Crystal; Space group; Method; Result
monoclinic C7H13BF3N; #11; r²SCAN+SOC; "valence spin splitting 0.00 meV; valence spin splitting coefficient α 0.00 eV Å; conduction spin splitting 0.00 meV; conduction spin splitting coefficient α 0.00 eV Å"
orthorhombic F4 Pd1 Sr1; #70; r²SCAN+SOC; "valence spin splitting 0.00 meV; valence spin splitting coefficient α 0.00 eV Å; conduction spin splitting 0.00 meV; conduction spin splitting coefficient α 0.00 eV Å"
monoclinic Br1 Cl4 In1; #15; r²SCAN+SOC; "valence spin splitting 0.00 meV; valence spin splitting coefficient α 0.00 eV Å; conduction spin splitting 0.00 meV; conduction spin splitting coefficient α 0.00 eV Å"
K2SnO3; Pnma; r²SCAN+SOC; "valence spin splitting 0.00 meV; valence spin splitting coefficient α 0.00 eV Å; conduction spin splitting 0.00 meV; conduction spin splitting coefficient α 0.00 eV Å"
Rb2CdSiTe4; I-42m; r²SCAN+SOC; "valence spin splitting 0.00 meV; conduction spin splitting 0.00 meV; conduction spin splitting coefficient α 0.06 eV Å"
monoclinic rubidium hexachloroantimonate(V) (RbSbCl6); #15; r²SCAN+SOC; "valence spin splitting 0.00 meV; valence spin splitting coefficient α 0.00 eV Å; conduction spin splitting 0.00 meV; conduction spin splitting coefficient α 0.00 eV Å"
beta-platinum dioxide; #58; r²SCAN+SOC; "valence spin splitting 0.00 meV; valence spin splitting coefficient α 0.00 eV Å; conduction spin splitting 0.00 meV; conduction spin splitting coefficient α 0.00 eV Å"
Ra3Sc2UO9; P-3m1; r²SCAN+SOC; "valence spin splitting 0.00 meV; valence spin splitting coefficient α 0.00 eV Å; conduction spin splitting 0.00 meV; conduction spin splitting coefficient α 0.00 eV Å"
monoclinic C12H12CdN10O2; #14; r²SCAN+SOC; "valence spin splitting 0.00 meV; valence spin splitting coefficient α 0.00 eV Å; conduction spin splitting 0.00 meV; conduction spin splitting coefficient α 0.00 eV Å"
RbNaTiBr6; P312; r²SCAN+SOC; "valence spin splitting 49 meV; conduction spin splitting 0.00 meV"
orthorhombic magnesium antimonide (Mg3Sb2); #43; r²SCAN+SOC; "valence spin splitting 12 meV; conduction spin splitting 0.00 meV"
monoclinic Ba1 Ga1 Li1 N2; #12; r²SCAN+SOC; "valence spin splitting 0.00 meV; valence spin splitting coefficient α 0.00 eV Å; conduction spin splitting 0.00 meV; conduction spin splitting coefficient α 0.00 eV Å"
NaAc2TaS6; R-3; r²SCAN+SOC; "valence spin splitting 0.00 meV; valence spin splitting coefficient α 0.00 eV Å; conduction spin splitting 0.00 meV; conduction spin splitting coefficient α 0.00 eV Å"
rhombohedral Mg2 S1 Te1; #160; r²SCAN+SOC; "valence spin splitting 0.00 meV; conduction spin splitting 0.00 meV"
triclinic C16H48Si8; #2; r²SCAN+SOC; "valence spin splitting 0.00 meV; valence spin splitting coefficient α 0.00 eV Å; conduction spin splitting 0.00 meV; conduction spin splitting coefficient α 0.00 eV Å"
trigonal Br4 Cl3 Nb3 S1; #156; r²SCAN+SOC; "valence spin splitting 4 meV; conduction spin splitting 0.00 meV"
tetragonal Cd1 K1 P1; #129; r²SCAN+SOC; "valence spin splitting 0.00 meV; valence spin splitting coefficient α 0.00 eV Å; conduction spin splitting 0.00 meV; conduction spin splitting coefficient α 0.00 eV Å"
SeICl; P1; r²SCAN+SOC; "valence spin splitting 41 meV; valence spin splitting coefficient α 0.45 eV Å; conduction spin splitting 36 meV"
trigonal Cl6 Ga1 K1 Rb2; #164; r²SCAN+SOC; "valence spin splitting 0.00 meV; valence spin splitting coefficient α 0.00 eV Å; conduction spin splitting 0.00 meV; conduction spin splitting coefficient α 0.00 eV Å"
PdC10N2H8Br2Cl2; P-1; r²SCAN+SOC; "valence spin splitting 0.00 meV; valence spin splitting coefficient α 0.00 eV Å; conduction spin splitting 0.00 meV; conduction spin splitting coefficient α 0.00 eV Å"
monoclinic Al2 Cd1 O6 Si1; #15; r²SCAN+SOC; "valence spin splitting 0.00 meV; valence spin splitting coefficient α 0.00 eV Å; conduction spin splitting 0.00 meV; conduction spin splitting coefficient α 0.00 eV Å"
triclinic C4H4CuIN2S; #2; r²SCAN+SOC; "valence spin splitting 0.00 meV; valence spin splitting coefficient α 0.00 eV Å; conduction spin splitting 0.00 meV; conduction spin splitting coefficient α 0.00 eV Å"
triclinic Cs4 H4 O16 S3 Se1; #1; r²SCAN+SOC; "valence spin splitting 0.00 meV; conduction spin splitting 0.00 meV"
BaLa2F8; C2/m; r²SCAN+SOC; "valence spin splitting 0.00 meV; valence spin splitting coefficient α 0.00 eV Å; conduction spin splitting 0.00 meV; conduction spin splitting coefficient α 0.00 eV Å"
Rb3CdB5O10; P21/c; r²SCAN+SOC; "valence spin splitting 0.00 meV; valence spin splitting coefficient α 0.00 eV Å; conduction spin splitting 0.00 meV; conduction spin splitting coefficient α 0.00 eV Å"
triclinic In1 S2 Sn1; #2; r²SCAN+SOC; "valence spin splitting 0.00 meV; valence spin splitting coefficient α 0.00 eV Å; conduction spin splitting 0.00 meV; conduction spin splitting coefficient α 0.00 eV Å"
triclinic C12H17N3O2; #2; r²SCAN+SOC; "valence spin splitting 0.00 meV; valence spin splitting coefficient α 0.00 eV Å; conduction spin splitting 0.00 meV; conduction spin splitting coefficient α 0.00 eV Å"
monoclinic N2 Sr1 V1; #14; r²SCAN+SOC; "valence spin splitting 0.00 meV; valence spin splitting coefficient α 0.00 eV Å; conduction spin splitting 0.00 meV; conduction spin splitting coefficient α 0.00 eV Å"
monoclinic Cu1 Se3 Sn1 Y1; #11; r²SCAN+SOC; "valence spin splitting 0.00 meV; valence spin splitting coefficient α 0.00 eV Å; conduction spin splitting 0.00 meV; conduction spin splitting coefficient α 0.00 eV Å"
orthorhombic Br1 Cl3 Sr2; #38; r²SCAN+SOC; "valence spin splitting 0.00 meV; conduction spin splitting 0.00 meV"
monoclinic bismuth disulfide (BiS2); #4; r²SCAN+SOC; "valence spin splitting 26 meV; conduction spin splitting 120 meV; conduction spin splitting coefficient α 0.66 eV Å"
monoclinic O6 Pt1 Rb2 Y2; #12; r²SCAN+SOC; "valence spin splitting 0.00 meV; valence spin splitting coefficient α 0.00 eV Å; conduction spin splitting 0.00 meV; conduction spin splitting coefficient α 0.00 eV Å"